{"formula": "α-cristobalite SiO2(101) with 4.9 Q³ silanols/nm²", "case": "surface O atom (bonded to Si, and to Sb of the adsorbate; 0.4 Å below the adsorbate-free surface's top heavy atom) beside the adsorbed product of the step O-H* + Sb(NMe2)3 → O-Sb(NMe2)2* + HNMe2, coverage 0.61 per nm²", "xc": "r2SCAN on r2SCAN+rVV10 geometries", "remark": "the product may have lower forms; less sure, as electrons probably drifted into a level that the hole pulls down", "Bader charge of O with the core hole (hole charge included) [e]": -0.85}
{"formula": "hydroxylated (111)-oriented slab of bixbyite In2O3 with 3.4 bridged OH groups per nm²", "case": "surface O atom (bonded to H and In, and to Ga of the adsorbate; 0.8 Å above the adsorbate-free surface's top heavy atom) beside the adsorbed product of the step O-H* + GaEt3 → O-GaEt2* + C2H6, coverage 0.56 per nm²", "xc": "r2SCAN on r2SCAN+rVV10 geometries", "remark": "the product may have lower forms", "initial-state Bader charge of O (no core hole) [e]": -1.27, "Bader charge of O with the core hole (hole charge included) [e]": -0.99}
{"formula": "rhombohedral perovskite lanthanum aluminium oxide", "case": "calcium on the lanthanum site complexed with nitrogen on the oxygen site, charge +2", "xc": "r2SCAN", "average Bader charge of 2 O atoms 2.1 Å from the defect center [e]": -1.03, "Bader charge of one Al atom 2.6 Å from the defect center [e]": 2.47, "Bader charge of one O atom 2.6 Å from the defect center [e]": -1.57, "Bader charge of one Al atom 2.8 Å from the defect center [e]": 2.49, "Bader charge of one O atom 3.2 Å from the defect center [e]": -1.57, "Bader charge of one O atom 3.3 Å from the defect center [e]": -1.57}
{"formula": "bare m-ZrO2(-111) surface", "case": "O atom (bonded to C, and to Zr of the surface; O-C 1.19 Å, O-surface Zr 2.37 Å) of intact adsorbed CoCp(CO)2, coverage 0.75 per nm²", "xc": "r2SCAN on r2SCAN+rVV10 geometries", "remark": "less sure, as electrons probably drifted into a level that the hole pulls down", "Bader charge of O with the core hole (hole charge included) [e]": -0.77, "adsorbate's uptake of Bader electrons in response to core ionisation (overstates the charge transfer)": 0.22}
{"formula": "rutile titanium(IV) oxide", "case": "vanadium on the titanium site, charge +1", "xc": "r2SCAN", "average Bader charge of 2 O atoms 3.5 Å from the defect center [e]": -1.16, "average Bader charge of 4 Ti atoms 3.5 Å from the defect center [e]": 2.33, "Bader charge of one O atom 4.1 Å from the defect center [e]": -1.17, "average Bader charge of 2 O atoms 5.3 Å from the defect center [e]": -1.15}
{"formula": "hydroxylated monoclinic HfO2(-111), with 2.3 terminal OH and 2.3 bridging OH per nm²", "case": "surface O atom (bonded to 3 Hf, and to Ti of the adsorbate; 1.3 Å below the adsorbate-free surface's top heavy atom) beside the adsorbed product of the step O-Ti(OiPr)3* + H2O → O-Ti(OH)(OiPr)2* + iPrOH (earlier: Ti(OiPr)4 binds at O-H and loses OiPr as iPrOH), coverage 0.76 per nm²", "xc": "r2SCAN on r2SCAN+rVV10 geometries", "remark": "the product may have lower forms", "initial-state Bader charge of O (no core hole) [e]": -1.33, "Bader charge of O with the core hole (hole charge included) [e]": -0.82}
{"formula": "zinc-blende GaP", "sg": "F-43m", "case": "O on P's site next to interstitial H, charge 0, atom: O with 3 Ga at 1.98 to 1.99 Å, part of the defect", "xc": "r2SCAN", "ground-state partial charge on oxygen from Bader analysis [e]": -1.16}
{"formula": "corundum (aluminum(III) oxide)", "case": "hafnium on the aluminum site complexed with hafnium on the aluminum site, charge -2, atom: O with 2 Al at 1.72 to 1.84 Å and 2 Hf at 2.02 Å, 2.0 Å from the defect", "xc": "r2SCAN", "ground-state partial charge on oxygen from Bader analysis [e]": -1.51, "shift in the QTAIM atomic charge of O from its value in the defect-free crystal [e]": 0.16}
{"formula": "hydroxylated hexagonal La2O3(0001), with 10.0 OH per nm²", "case": "surface O atom (bonded to 2 H and La; donating an H bond to O; 0.7 Å above the adsorbate-free surface's top heavy atom) beside reacted SiHCl3 (split into Cl2HSi (on O) and Cl (on La)), coverage 0.83 per nm²", "xc": "r2SCAN on r2SCAN+rVV10 geometries", "remark": "one of several forms of this termination; the surface is metastable, as it has a lower form; other products may be lower; a little less sure, as it converged slowly", "Bader charge of O with the core hole (hole charge included) [e]": -0.84}
{"formula": "hydroxylated wurtzite ZnO(0001) surface with 5.6 OH per nm² in bridge sites", "case": "surface O atom (bonded to Zn, and to Si of the adsorbate; accepting an H bond from O; 0.6 Å above the adsorbate-free surface's top heavy atom) beside reacted SiHCl3 (split into Cl2HSi (on O) and Cl (on Zn)), coverage 0.92 per nm²", "xc": "r2SCAN on r2SCAN+rVV10 geometries", "remark": "the slab has an unscreened polarization field; other products may be lower", "initial-state Bader charge of O (no core hole) [e]": -1.50, "Bader charge of O with the core hole (hole charge included) [e]": -0.87}
{"formula": "(100) surface of Si0.5Ge0.5 with each dimer capped by OH at silicon and H at germanium, the groups alternating sides along the row", "case": "surface O atom (bonded to H and Si, and to Hf of the adsorbate; level with the adsorbate-free surface's top heavy atom) beside intact adsorbed HfCl4, coverage 0.82 per nm²", "xc": "r2SCAN on r2SCAN+rVV10 geometries", "remark": "one random arrangement of the alloy", "initial-state Bader charge of O (no core hole) [e]": -1.48, "Bader charge of O with the core hole (hole charge included) [e]": -0.93}
{"formula": "hexagonal germanium(IV) oxide", "case": "yttrium on the germanium site, charge -1", "xc": "r2SCAN", "average Bader charge of 2 O atoms 3.7 Å from the defect center [e]": -1.26, "Bader charge of one O atom 4.0 Å from the defect center [e]": -1.27}
{"formula": "OH-terminated amorphous InGaZnO4 (6.9 OH nm⁻²)", "case": "surface O atom (bonded to H and Ga, and to Mo of the adsorbate; donating an H bond to O; 1.4 Å below the adsorbate-free surface's top heavy atom) beside the adsorbed product of the step O-MoF5* + H2O → O-MoF4(OH)* + HF (earlier: MoF6 binds at O-H and loses F as HF), coverage 0.86 per nm²", "xc": "r2SCAN on r2SCAN+rVV10 geometries", "remark": "one small patch, and a learned potential made the glass; the surface is metastable, as it has a lower form; the product may have lower forms", "initial-state Bader charge of O (no core hole) [e]": -1.19, "Bader charge of O with the core hole (hole charge included) [e]": -0.82}
{"formula": "Ti3AlC–monoclinic HfO2–Ti3AlC junction with all three layers (001)-oriented", "case": "O atom (bonded to 3 Hf at 2.01 to 2.12 Å; 2.6 Å from the defect's centre; 3.5 Å into the monoclinic HfO2(001) from the electrode's outer plane) at interstitial O (1.9 Å into the monoclinic HfO2(001) from the electrode's outer plane) in a stack", "xc": "r2SCAN", "remark": "one small model of the interface; the stack's own moments are left out", "ground-state atoms-in-molecules (AIM) charge on O [e]": -1.33, "core-hole-induced increase in on-site electron occupation for bands within about 1 eV of EF": 0.00}
{"formula": "tetragonal HfSiO4 (hafnium(IV) silicate)", "sg": "I4_1/amd, no. 141", "case": "nitrogen on the oxygen site complexed with phosphorus on the silicon site, charge -2", "xc": "r2SCAN", "average Bader charge of 2 O atoms 1.9 Å from the defect center [e]": -1.44, "Bader charge of one O atom 2.3 Å from the defect center [e]": -1.20, "Bader charge of one Hf atom 2.7 Å from the defect center [e]": 2.69, "Bader charge of one Si atom 2.9 Å from the defect center [e]": 3.12, "Bader charge of one Hf atom 2.9 Å from the defect center [e]": 2.66, "average Bader charge of 2 O atoms 3.1 Å from the defect center [e]": -1.46}
{"formula": "beta-gallium sesquioxide", "sg": "C2/m, no. 12", "case": "zirconium on the gallium site complexed with a native oxygen interstitial, charge +1, on the Ga site with 6 O at 1.94 to 2.07 Å and the O site with 3 Ga at 1.84 to 1.94 Å, atom: O with 1 O at 1.53 Å, 1 Ga at 2.05 Å and 1 Zr at 2.12 Å, part of the defect", "xc": "r2SCAN", "ground-state partial charge on oxygen from Bader analysis [e]": -0.66}
{"formula": "Cu(111) (clean surface)", "case": "O atom (bonded to C; O-C 1.14 Å; one of 2 alike) of intact adsorbed Co2(CO)8, coverage 1.14 per nm²", "xc": "r2SCAN on r2SCAN+rVV10 geometries", "remark": "at best metastable, as a reacted form is lower; a charge-transfer final state, so the main line may lie higher", "Bader charge of O with the core hole (hole charge included) [e]": -0.70, "adsorbate's uptake of Bader electrons in response to core ionisation (overstates the charge transfer)": 0.95}
{"formula": "clean (100) facet of the cubic polymorph of TaN (distorted structure)", "case": "O atom (bonded to Mo, and to Ta of the surface) of intact adsorbed MoOCl4, coverage 0.65 per nm²", "xc": "r2SCAN on r2SCAN+rVV10 geometries", "remark": "the thin slab distorts; the surface is metastable, as it has a lower form; partly dissociated, with a bond stretched by over 18%; at best metastable, as a reacted form is lower", "initial-state Bader charge of O (no core hole) [e]": -0.98, "Bader charge of O with the core hole (hole charge included) [e]": -0.68, "adsorbate's uptake of Bader electrons in response to core ionisation (overstates the charge transfer)": 0.82}
{"formula": "HfZrO4", "sg": "Pc", "case": "Ga on Hf's site next to Y on Zr's site, polar orthorhombic phase, Hf and Zr in alternate (001) planes, charge 0", "xc": "r2SCAN", "Bader charge of one O atom 3.1 Å from the defect center [e]": -1.30, "Bader charge of one O atom 3.2 Å from the defect center [e]": -1.31, "Bader charge of one O atom 3.4 Å from the defect center [e]": -1.34, "average Bader charge of 2 O atoms 3.6 Å from the defect center [e]": -1.33, "Bader charge of one O atom 4.0 Å from the defect center [e]": -1.35, "Bader charge of one Zr atom 4.6 Å from the defect center [e]": 2.68}